When CaB4(001) (P4/mbm, no. 127) (terminated by 2 Ca over B) is calculated with r²SCAN, the WF is 2.42 eV.

When Li_Ca in β-Ca3Al2N4 (site 4e at 0 0.1 0.25, in the growth that favours it most) is calculated with r2SCAN with HSE06 band edges, the E_f(q = +2, E_F = E_VBM) is 1.67 eV, the E_f(q = 0, E_F = E_VBM) is 1.79 eV and the E_f(q = -1, E_F = E_VBM) is 2.31 eV.

When a dilute Cu impurity in Y3Ag2Al7 (R-3m, no. 166) is calculated with r²SCAN (remark: it replaces Ag; with a chemical potential of -0.32 eV for the replaced atom), the heat of solution with respect to the pure elemental solute is -0.43 eV.

We ran r2SCAN with HSE06 band edges on Vac_Al in LiAlSi2O6 (C2/c, no. 15) and found that its unpaired-electron count n_unp at a net charge of -2 is 1 and its unpaired-electron count n_unp at a net charge of -3 is 0.00.

We ran r2SCAN+rVV10 on GaBr2(100) (Pnna, no. 52) (terminated by Ga over a half layer of Br and 2 Br) and found that its change in distance of the outermost Ga atoms from the slab midplane on relaxation is -0.23 Å.

When Vac_O in CaGe2O5 (P-1, no. 2) (site 2i at 0.07 0.93 0.25) is calculated with r2SCAN with HSE06 band edges (remark: further charges may be stable), the (0/2+) charge transition level above the VBM is 2.89 eV, the (0/2+) charge transition level below the CBM is 1.73 eV, the (-/0) charge transition level above the VBM is 4.17 eV, the (-/0) charge transition level below the CBM is 0.45 eV, the (2-/-) charge transition level above the VBM is 4.24 eV and the (2-/-) charge transition level below the CBM is 0.38 eV.

We ran HSE on scheelite-type KTcO4(101) (terminated by K over O, from the bulk band edges) and found that its ionisation energy is 7.71 eV.

When a neutral Sr vacancy in SrAcAl3O7 (Cmm2) (Sr-rich) is calculated with r²SCAN, the energy of formation is 10.93 eV.

We ran r2SCAN with HSE06 band edges on Vac_Se in olivine-type Mg2SiSe4 (site 8d at 0.17 0.52 0.25, in the growth that favours it most) (remark: further charges may be stable) and found that its formation energy with the Fermi level at midgap is 2.02 eV.

When Sn3Te4 (R-3m, no. 166) is calculated with r2SCAN+rVV10, the Sn–Te nearest-neighbor distance is 2.96 Å.

We ran r2SCAN+rVV10 on Ba2MgRh (R3m, no. 160) and found that its calculated single-layer band gap is 0.00 eV.

We ran r²SCAN on a dilute Pt impurity in Cr2AlC MAX phase (P63/mmc, no. 194) (remark: it replaces Al; with a chemical potential of -0.51 eV for the replaced atom) and found that its heat of solution with respect to the pure elemental solute is -0.77 eV.

We ran r²SCAN on Hf2SnC MAX phase(10-10) (terminated by Sn (out of Hf2Sn) over 2 Hf (out of Hf2Sn) and 2 C) and found that its WF is 3.75 eV.

When Ba_i in beta-BaZrF6 (in the growth that favours it most) is calculated with r2SCAN with HSE06 band edges (remark: further charges may be stable), the formation energy with the Fermi level at midgap is -0.20 eV.

We ran r²SCAN on Ag4OF2(100) (C2/m, no. 12) (terminated by a half layer of F over 2 Ag) and found that its WF is 6.71 eV.

We ran r2SCAN+rVV10 on Vac_In^0 in ordered In0.875Al0.125Sb (F-43m, no. 216) (site 4a at 0 0 0, In-rich) and found that its formation energy before geometry optimization is 3.18 eV.

We ran r2SCAN+rVV10 with HSE06 band edges on C on O's site in ZrMo2O8 (C2/m) (site 8j at 0.11 0.24 0.82) and found that its (0/+) charge transition level above the VBM is 2.87 eV and its (0/+) charge transition level below the CBM is 1.42 eV.

We ran r2SCAN+rVV10 on CaIn2I4 (C2/m) and found that its Ca–I nearest-neighbor distance is 3.08 Å and its shortest In–In bond length is 3.21 Å.

When O vacancy in VO(PO4) (P4/n) (site 2c at 0.25 0.25 0.75) is calculated with r2SCAN+rVV10 with HSE06 band edges (remark: further charges may be stable), the E_ZPL (electron capture, initial charge +2) is 1.72 eV, the relaxation energy E_rel (electron capture, initial charge +2) is 0.30 eV, the avg. phonon energy (e⁻ capture at q = +2) is 101 meV, the classical electron capture barrier for charge state +2 is 1.70 eV, the luminescence band maximum for radiative capture of an electron by the defect with charge +2 is 1.42 eV and the emission linewidth at room temperature for electron capture by the +2 charge state is 0.42 eV.

We ran r²SCAN on Zr3GeN(001) (Cmcm, no. 63) (terminated by ZrGe over Zr) and found that its WF is 3.75 eV.

When a configurationally random alloy of Zr0.95Ti0.05O2 (P21/c, no. 14) is calculated with r²SCAN, the mixing enthalpy is 5.7 meV/atom, the enthalpic interaction parameter is 0.361 eV per shared site, the D_calc is 5.72 g/cm3 and the excess volume relative to Vegard's law is 0.2 %.

We ran r2SCAN+rVV10 on ZrHSCl (R3m) and found that its calculated single-layer band gap is 2.52 eV and its calculated minimum direct band gap of the monolayer is 2.52 eV.

We ran r²SCAN on Vac_Nb^0 in NbSn2 (Fddd, no. 70) (Nb-rich) and found that its energy of formation is 1.17 eV.

When Ba2ScO4(101) (I4/mmm, no. 139) (terminated by ScO over O) is calculated with r²SCAN, the WF is 5.04 eV.

When S_i in Dy2OS2 (Pnma, no. 62) is calculated with r2SCAN with HSE06 band edges (remark: 4f levels left out), the (0/2+) charge transition level above the VBM is 0.39 eV, the (0/2+) charge transition level below the CBM is 2.74 eV, the (2-/0) charge transition level above the VBM is 2.36 eV and the (2-/0) charge transition level below the CBM is 0.77 eV.

We ran HSE on the (110) surface of Al4SnO7 (Pmn21) (ending in Al over O, from the bulk band edges) and found that its electron affinity χ is 2.90 eV.

When the (010) surface of AgSiF5 (C2/c) (ending in 2 F over Ag, from the bulk band edges) is calculated with r²SCAN, the ionisation energy is 7.31 eV.

When Sc4Pd2AuZn(0001) (R-3m, no. 166) (terminated by Au over Sc) is calculated with r²SCAN, the WF is 3.79 eV.

When K_Ba in K2NiF4-type Ba2ZrO4 is calculated with r2SCAN with HSE06 band edges, the E_ZPL (electron capture, initial charge 0) is 3.76 eV, the relaxation energy E_rel (electron capture, initial charge 0) is 1.13 eV, the avg. phonon energy (e⁻ capture at q = 0) is 44 meV, the lower limit on the Huang–Rhys factor for electron capture by a center of charge 0 is 25.9, the classical electron capture barrier for charge state 0 is 1.55 eV and the luminescence band maximum for radiative capture of an electron by the defect with charge 0 is 2.64 eV.

When GaAlTeO6(101) (P42nm, no. 102) (terminated by O over Ga, O, O and Te, from the bulk band edges) is calculated with HSE, the electron affinity χ is 4.54 eV.

We ran r2SCAN with HSE06 band edges on Cl_O in Ca4NiO6 (R-3c, no. 167) (remark: further charges may be stable) and found that its photoluminescence linewidth at room temperature for recombination of a valence-band hole with the defect in charge state 0 is 0.52 eV.

We ran r2SCAN+U on perovskite Mn2CrSbO6 and found that its net spin moment is 0.00 μ_B/atom.